Simulation summary

transition-state theory on ωB97M-V//r²SCAN+rVV10 run on amorphous HfO2 with 6.7 F per nm², bis(cyclopentadienyl)ruthenium adsorbed, 1.19 nm² cell, gas at 10 Pa (remark: not checked against measurements; one patch of a glass that a learned potential made; the slab has a lower form) finished: log10(equilibrium coverage) of the molecularly adsorbed species at 250 °C, as a fraction of sites and with reactions neglected = -2.1